{"compound": "NbV₃Cr₄", "space_group": "P4/mmm", "method": "r2SCAN meta-GGA", "μ_0M_s [T]": 0.31, "spin polarization at the Fermi level [%]": -71}
{"compound": "U₃Rh₃Sb₄", "space_group": "I4̄3d", "method": "r2SCAN meta-GGA", "density of states at the Fermi energy including spin-orbit interaction [per eV per atom]": 1.03}